DFT results

reaction [In(C5H7O2)(H2O)4]²⁺ + C5H7O2⁻ ⇌ [In(C5H7O2)2(H2O)2]⁺ + 2 H2O in aqueous solution, ligand, in any protonation state: acetylacetonate by LC-ωPBE-D3(BJ)/SMD//B3LYP-D4 with no outer waters (remark: the same calculation in ωB97M-V/SMD missed its lab check; the method's mean absolute error on like measurements is 10.4 log units; a structure keeps a stray imaginary mode) => decadic logarithm of the complexation constant at 25 °C 18.0
tungsten replacing one silicon atom 4.6 Å beneath the C54-phase TiSi2(131) surface terminated by silicon and titanium, axes a < b < c by rev-vdW-DF2 => height of W relative to the top atomic plane of the clean surface -4.79 Å, displacement Δr of W from its nominal lattice site 0.22 Å, minimum W–Ti interatomic distance 2.56 Å, minimum W–Si interatomic distance 2.61 Å, Bader effective charge of W -0.29 e, maximum displacement of the host atoms 0.11 Å
clean Ta(110), F atom (bonded to 3 Ta of the surface) of reacted HF (split into F (on Ta) and H (on Ta)), coverage 0.81 per nm² by RPBE ΔSCF on r2SCAN+rVV10 geometries (remark: its lab check passed, but had no case like this; other products may be lower) => F 1s core-level binding energy (CLBE, Fermi-level reference, aligned to one measured peak) 685.28 eV
fluorinated bixbyite-type In2O3(111) with 3.4 F atoms/nm² in bridge sites, C atom (in C5H7O2; bonded to O and 2 C; one of 2 alike) of reacted acetylacetone (enol) (split into C5H7O2 (on In) and H (on O)), coverage 0.56 per nm² by r2SCAN ΔSCF on r2SCAN+rVV10 geometries (remark: not checked against measurements; other products may be lower) => ΔBE of C 1s with respect to C bonded to O and 2 C in isolated acetylacetone (C-O 1.25 Å, C-C 1.43 to 1.50 Å) -0.56 eV, initial-state part of the C 1s shift (relative to C bonded to O and 2 C in gaseous Hacac, C-O 1.25 Å, C-C 1.43 to 1.50 Å) 0.78 eV, final-state (screening) part of the C 1s shift (relative to C bonded to O and 2 C in gaseous Hacac, C-O 1.25 Å, C-C 1.43 to 1.50 Å) -1.34 eV
rutile SnO2 in P42/mnm, Al on Sn's site next to Al on Sn's site, charge 0, spin 1, about C1 symmetry, nucleus: Al with 6 O at 1.84 to 2.12 Å, part of the defect, 2.12 Å from the atom with the most spin by DFT-HSE06 (remark: the sign means little, as η is near 1) => aluminum-27 nuclear quadrupole coupling eQV_zz/h 4.26 MHz, ηQ 0.98
Ir(cod)Cp adsorbed on Ir(211), cod: 1,5-cyclooctadiene by RPBE//rev-vdW-DF2 (remark: the same calculation in rev-vdW-DF2 missed its lab check; an adsorbate's ring lies on the surface, and has nearly left its metal) => formation energy (against Ir(cod)Cp(g)) -1.28 eV, formation energy relative to Ir(s), CH4(g) and H2(g) 14.90 eV
tetragonal (P42/nmc) HfO2 with Al on 9.38% of the cation sites and P on 9.38% of the cation sites, stress-free, one quasi-random Hf26Al3P3O64 cell by r2SCAN+rVV10 (remark: this method missed its lab check; the tetragonal cell is distorted, and is tetragonal only on average) => energy relative to the monoclinic phase 0.5 meV per formula unit
an O vacancy with added H near the interface of amorphous Al2O3 on amorphous InGaZn4O7, 0.4 Å into the amorphous Al2O3 from interface 2 by DFT-HSE06 (remark: one site in one model; the defect moves or rebonds away from this site; a lower state of another sort isn't counted; an unsure charge correction; a lower structure may be missing; the passivant doesn't stay bonded at the defect; includes a wider rearrangement of the stack; not checked against measurements) => passivation reaction energy referenced to H2 molecules, with the Fermi level at mid-gap of amorphous InGaZn4O7 (negative = exothermic) -1.33 eV
Ga DB (N_3 back-bonds) with added F near the Si3N4/GaN(1-100) interface, 0.6 Å into the GaN from interface 1 by DFT-HSE06 (remark: one site in one model; the passivant also bonds to other atoms; this method missed its lab check) => isotropic 14N hyperfine parameter at the most spin-polarized atom in charge state +1 22.0 MHz
Ti2AlN in #194, Cd substituting for Al by DFT-r2SCAN => net Bader charge of cadmium -1.18 e, local magnetic moment on Cd 0 Bohr magnetons, relaxation volume ΔV_rel 5.0 Å3, closest Cd-Ti contact 2.86 Å, closest Cd-Al contact 2.99 Å
the reaction Si2H6* → 2 SiH3* on Ru(0001) precovered with 2.5 acac per nm², 1.59 nm² cell, acac: acetylacetonate by r2SCAN+rVV10//rev-vdW-DF2 (remark: not checked against measurements; an adsorbate has partly split; an adsorbed state may be short-lived; it may split as it lands) => reaction energy with each species adsorbed separately 0.02 eV
Nb2N in #162, vacancy-assisted Na migration, on Nb's site, paired with a vacancy of Nb by DFT-r2SCAN => QTAIM (Bader) net atomic charge of Na at the saddle point 0.77 e, transition-state sodium magnetic moment 0 Bohr magnetons, defect relaxation volume in the saddle-point configuration -0.3 Å3, d_min(Na-N) at the TS 2.25 Å